{"compound": "reaction Ni(CO)4* → Ni(CO)3* + CO* on Ni-terminated δ-Ni2Si(100) (axes b < a < c) precovered with 2.9 N(CH3)2 per nm²", "system": "lateral cell area: 1.05 nm²", "method": "rev-vdW-DF2", "remark": "the layer rearranges into a higher form than its reference, and a lower one may exist; the saddle is mainly another motion than the bond's breaking", "transition-state Ni–C bond length for the bond being broken [angstrom]": 1.91, "transition-state imaginary-mode wavenumber with immobile slab atoms, sign dropped [cm^-1]": 54, "Bader charge on the adsorbate in the transition state (net) [e]": -0.82, "ΔE_ZPE‡ for the forward reaction [eV]": -0.01}